Computed values

Calculations on monoclinic ScHfCo (C2/m) with r2SCAN yield a Weiss temperature of 186 K.
Calculations on monoclinic Ac2Cu2O5 (C2/m) with r2SCAN shifted to the HSE06 gap yield an Abbe number of 5.8.
With r2SCAN+rVV10 shifted to the HSE06 gap, we obtain for triclinic FrCl4 (P1) an Abbe number of 5.6.
With r2SCAN + SOC, we obtain for monoclinic Fe2Pd2Au (C2/m) a MAE density of 0.65 MJ/m³, a magnetic anisotropy ΔE of 0.15 meV per magnetic atom, a μ₀H_a of 1.5 T, a magnetic hardness parameter √(K/(μ₀M_s²)) of 0.80 and an upper bound on (BH)_max of 252 kJ/m³.
Calculations on Ge_B in β-B2O3 (Cmc21) with r2SCAN with HSE06 band edges (remark: further charges may be stable) yield a ZPL energy for hole capture by the 0 charge state of 5.45 eV, an average phonon energy ⟨ħω⟩ for hole trapping at a defect of charge 0 of 78 meV, an Eem (radiative h⁺ capture, initial charge 0) of 3.16 eV and a PL band width W(300 K) for hole capture by the 0 state of 1.04 eV.
With r2SCAN, we obtain for orthorhombic Ba6Ga2Sb (Immm) an average QTAIM charge of Ba of 0.90 e, an average QTAIM charge of Ga of -1.60 e and an average QTAIM charge of Sb of -2.01 e.
With r2SCAN, we obtain for the 193Ir Mössbauer spectrum of IrPtZn6 (Fmmm) an iridium quadrupole splitting Δ of 2.31 mm/s, an Ir-site Vzz of 13.5 ×10²¹ V/m² and an iridium electric field gradient (EFG) asymmetry parameter of 0.84.
Calculations on H_i in rock-salt PbSe with HSE06 (remark: further charges may be stable) yield an E(+1/-1) - E_VBM of 0.67 eV and an E_CBM - E(+1/-1) of 0.05 eV.
Calculations on orthorhombic V3Ni4Pt4 (Immm) with r2SCAN + SOC yield a MAE density of 0.55 MJ/m³ and a magnetic anisotropy ΔE of 0.25 meV per magnetic atom.
With r2SCAN+rVV10 shifted to the HSE06 gap, we obtain for Bi2TeS5 (Cmcm) a direct absorption coefficient at 589 nm of 19 per μm.
With r2SCAN + SOC, we obtain for hole transport in monoclinic LaP5 (P21/m) (remark: The undoped crystal's own electrons and holes change the coefficient by 10 μV/K or more up to 10¹⁸ per cm³ at 300 K, up to 10¹⁹ at 600 K and up to 10²⁰ at 900 K, and the second set's often at heavier doping and lower temperature too. Those values, of which some even have their sign reversed, hang on the gap, and on giving electrons and holes the same relaxation time. r2SCAN usually makes a gap too narrow. HSE06 gives these bands a gap of 0.61 eV) a Seebeck coefficient (1e+18 cm⁻³ doping, 600 K) of -4 μV K⁻¹.
With r2SCAN+rVV10, we obtain for monoclinic AgAuSb4 (P2/m) an Au-site Vzz of -3.60 ×10²¹ V/m², a gold electric field gradient (EFG) asymmetry parameter of 0.11, an unsigned quadrupole coupling constant (QCC) of Au of 47.6 MHz and a highest-frequency Au NQR line of 23.9 MHz.
With r2SCAN+rVV10, we obtain for Bi3Sb (R3m) an electronic density of states N(EF) with SO coupling of 0.04 per eV per atom.
With DD-RSH-CAM, we obtain for Ti_Zr in HfZrO4 (Cmmm) (remark: this method failed its lab check on such levels) an E_CBM - E(-1/-2) of 0.61 eV.
Calculations on Zr2PtGa3 (Fmmm) with r2SCAN yield a Pt-site Vzz of 15.1 ×10²¹ V/m² and a platinum electric field gradient (EFG) asymmetry parameter of 0.22.
Calculations on electrons in ZnS (P3m1) with HSE06 + SOC yield a Seebeck coefficient (1e+18 cm⁻³ doping, 300 K) of -290 μV K⁻¹, a Seebeck coefficient (1e+19 cm⁻³ doping, 300 K) of -118 μV K⁻¹ and a Seebeck coefficient (1e+20 cm⁻³ doping, 300 K) of -30 μV K⁻¹.
Calculations on conduction-band electrons in defect spinel Zn2Ti3O8 with HSE06 + SOC yield a Seebeck coefficient (1e+21 cm⁻³ doping, 300 K) of -30 μV K⁻¹.
With r2SCAN + SOC, we obtain for tetragonal LaCrC (P4/nmm) a MAE density of 0.064 MJ/m³ and a magnetic anisotropy ΔE of 0.021 meV per magnetic atom.
With r2SCAN, we obtain for K2BaPb4 (C2/c) a barium electric field gradient (EFG) asymmetry parameter of 0.18.
With r2SCAN, we obtain for tetragonal MnPt5Ge (P4/mmm) a Ge-site Vzz of 0.65 ×10²¹ V/m².
Calculations on triclinic KAgIBr6 (P1) with r2SCAN+rVV10 shifted to the HSE06 gap yield a direct absorption coefficient at 589 nm of 6.2 per μm.
Calculations on hexagonal Hf3Ti2Ir3 (P63/mcm) with r2SCAN yield an Ir-site Vzz of 2.01 ×10²¹ V/m², an iridium electric field gradient (EFG) asymmetry parameter of 0.13, an unsigned quadrupole coupling constant (QCC) of Ir of 39.6 MHz and a highest-frequency Ir NQR line of 19.8 MHz.
Calculations on monoclinic K2CeBiTe4 (P2/m) with r2SCAN+rVV10 yield a first-neighbor distance r(Bi–Te) of 3.17 Å, a first-neighbor distance r(Ce–Te) of 3.20 Å and a first-neighbor distance r(K–Te) of 3.49 Å.
Calculations on monoclinic TlFeVS3 (P21/m) with r2SCAN shifted to the HSE06 gap yield a n(589 nm) at 12° from the a axis of 3.00, a refractive index at 589 nm at 12° to the c axis of 3.90 and a b-axis refractive index at 589 nm of 3.84.